Calculated properties

Compound & System & Theory & Shortest interfacial O-Ag bond, adsorbate O to substrate Ag [Å] \\
\hline
OH adsorbed on bare Ag(111) & coverage 0.87 per nm², intact & rev-vdW-DF2 & 2.27 \\